compound	space group	system	method	remark	result
G-phase MnAl₁₂	-	-	MS-B86bl	-	density of states within about 0.4 eV of the Fermi level 0.283 states/eV per atom
InHBr(001) surface	#12	17.9 Å film	r²SCAN	-	ionization energy 5.6 eV
ScPt₂Si₂	#129	-	GGA-PBEsol	-	density of states within about 0.4 eV of the Fermi level 0.431 states/eV per atom
Hf₆CoP₂	#157	-	r²SCAN	-	density of states within about 0.4 eV of the Fermi level 0.637 states/eV per atom
wolframite-type MgWO4	P2/c	Y substituting for W, 1 in 8	HSE06	doubtful: two programs disagree under PBEsol	substitution energy 4.4 eV
Cu₂SiSeTe₂(010) surface	#36	3.5 Å film	BEEF-vdW	-	ionization energy 5.0 eV
IrSn₄	#125	-	LDA	-	density of states within about 0.2 eV of the Fermi level 0.341 states/eV per atom
La₃PtCu(010) surface	#12	8.1 Å film	r2SCAN+D3(BJ)-ATM	-	surface energy 1.2 J/m2